DFT results

| Formula | Symmetry | Case | Functional | Result |
|---|---|---|---|---|
| Ir3Si2 | P-3m1 | (0001) surface | DFT (r2SCAN) | work function 5.2 eV |
| CsSeS3 | P1 | - | r²SCAN+rVV10 | density 3.23 g/cm³; energy above competing phases 34 meV/atom; cohesive energy 3.04 eV/atom |